Computed values

Calculations on GaAl5P3Sb3 in Pmm2, no. 25 with DFT-LDA (remark: doubtful: the gap is so narrow that the bands may be crossed or inverted) yield a calculated band gap of 0.13 eV.

Calculations on a 2D slab of AgHS in Aem2, no. 39 (1-layer-thick film) with evGW0@r2SCAN yield a calculated smallest direct gap of 4.422 eV.

Calculations on intermetallic Ti8Nb in I4/mmm, no. 139 with GGA-PBEsol yield a lowest optical phonon at the zone centre (negative if imaginary) of 115.0 cm⁻¹.

With DFT-LDA, we obtain for a (100) slab of intermetallic PdZn3 in I4/mmm, no. 139 (3.7 Å slab) (remark: doubtful) a density of states within about 0.2 eV of the Fermi level of 0.419 states/eV per atom.

With DFT-LDA, we obtain for the point defect Si_i× in platinum aluminum silicide (PtAl4Si) in R-3m, no. 166 (24-atom cell, chemical potentials of the pure elements) (remark: doubtful: it includes the strain energy of another functional's geometry) a formation energy of 1.29 eV.

Calculations on a (101) slab of intermetallic LaPd4Sn2 in I4/mcm, no. 140 (14.6 Å slab) with HISS (remark: doubtful: it includes the strain energy of another functional's geometry) yield a surface energy of 1.21 J/m2.

Calculations on the point defect Vac_Si× (site 2 of 3) in titanium vanadium silicide (Ti2VSi3) in Amm2, no. 38 (36-atom cell, chemical potentials of the pure elements) with GGA-PBEsol yield a formation energy of 2.25 eV.

Calculations on a (010) slab of cesium lithium cadmium oxide (CsLiCdO2) in P-1, no. 2 (16.9 Å slab) with r²SCAN yield a calculated band gap of 1.78 eV.

Calculations on the point defect Cs_Ba in cubic BaFeO3 (substitution level 1/8) with BEEF-vdW yield a net spin moment of the cell of 28.82 μB and a largest spin moment on one atom of 2.914 μB.

Calculations on the point defect Bi_Hg in CdHg3Se3Te in R3m, no. 160 (substitution level 1/12) with GGA-PBEsol yield a calculated gap between filled and empty levels of 0.000 eV.

With r²SCAN, we obtain for a (010) slab of AgGaSTe in Cc, no. 9 (8.4 Å slab) an ionization energy of 5.58 eV.

With HSE06+D3, we obtain for a 2D slab of N2S3Cl2 (thiodithiazyl dichloride) in P21, no. 4 (2 monolayers) (remark: doubtful) an electron affinity of 4.11 eV.